DFT results

Compound  Symmetry  System  Method  Result
monoclinic Li5AgO4  C2/m  -  N12-SX  median ħω of optical transitions 6.678 eV
tetragonal Au2Cu (001) surface  I4/mmm  21.9 Å slab  EAM (force field)  surface energy per unit area 1.15 J/m2